First-principles data

monoclinic CaGaN$_{2}$Tl [Cm] | PET-OMat-S (machine-learned potential) | lowest zone-centre optic mode frequency (negative when imaginary) -39.76 cm-1
rhombohedral O$_{3}$SeSn$_{2}$ [R$\bar{3}$m] | SevenNet-l3i5 (machine-learned potential) | lowest zone-centre optic mode frequency (negative when imaginary) 43.32 cm-1
cubic Fe$_{3}$Si [Pm$\bar{3}$m] | DFT-PBE | lowest zone-centre optic mode frequency (negative when imaginary) 207.7 cm-1
orthorhombic CuNiZn$_{2}$ [Pmmm], -1.2% biaxial strain parallel to (010) | vdW-DF-cx | lowest zone-centre optic mode frequency (negative when imaginary) 108.0 cm-1
trigonal Ba$_{2}$FN [P$\bar{3}$m1], +3% biaxial strain parallel to (0001) | DFT-PBE | lowest zone-centre optic mode frequency (negative when imaginary) 56.12 cm-1 | ε$_{∞}$ (isotropic average) 5.747 | zero-frequency electronic refractive index (directional average) 2.397
monoclinic Al$_{4}$O$_{8}$Sn [C2/m] | DFT-PBEsol | lowest zone-centre optic mode frequency (negative when imaginary) 140.0 cm-1
rutile HfO$_{2}$ | DFT-PBEsol | lowest zone-centre optic mode frequency (negative when imaginary) 96.33 cm-1 | ε$_{∞}$ (isotropic average) 4.724 | zero-frequency electronic refractive index (directional average) 2.173 | birefringence Δn (n$_{e}$ − n$_{o}$) 0.134; vs observed: HfO2 (phase not stated): electronic permittivity 4 (from refractive index squared), refractive index 1.95 (infrared)
Br$_{2}$Fe, sheet | MACE-MPA-0 (machine-learned potential) | lowest zone-centre optic mode frequency (negative when imaginary) 77.41 cm-1
rhombohedral MgO$_{2}$Zn [R$\bar{3}$m], uniaxially strained by -2% along [0001] | DFT-PBEsol | lowest zone-centre optic mode frequency (negative when imaginary) 175.1 cm-1 | ε$_{∞}$ (isotropic average) 4.014
rhombohedral AuF$_{4}$Sc [R$\bar{3}$m] | SevenNet-l3i5 (machine-learned potential) | lowest zone-centre optic mode frequency (negative when imaginary) 53.48 cm-1
tetragonal Bi$_{2}$GeTe$_{4}$ [I$\bar{4}$m2] | SevenNet-0 (machine-learned potential) | lowest zone-centre optic mode frequency (negative when imaginary) -60.55 cm-1
cubic Ba$_{2}$NbO$_{6}$Y [Fm$\bar{3}$m] | DFT (LDA) | lowest zone-centre optic mode frequency (negative when imaginary) -111.6 cm-1
hexagonal AsLi$_{3}$ [P6/mmm] | DFT-PBEsol (remark: doubtful) | lowest zone-centre optic mode frequency (negative when imaginary) 67.33 cm-1 | ε$_{∞}$ (isotropic average) 5.611 | zero-frequency electronic refractive index (directional average) 2.369; vs observed: AsLi3 (P63/mmc): refractive index 2.28 (at 589 nm)
trigonal CaMg$_{2}$Sb$_{2}$ [P$\bar{3}$m1], using the CaMg$_{2}$Bi$_{2}$ cell parameters | SevenNet-l3i5 (machine-learned potential) | lowest zone-centre optic mode frequency (negative when imaginary) 58.92 cm-1
trigonal AlAs$_{4}$Ga$_{3}$ [P3m1], uniaxially strained by +2.4% along [0001] | DFT-r2SCAN | lowest zone-centre optic mode frequency (negative when imaginary) 56.12 cm-1
rhombohedral GeSeSnTe [R3m] | DFT-r2SCAN | lowest zone-centre optic mode frequency (negative when imaginary) 54.72 cm-1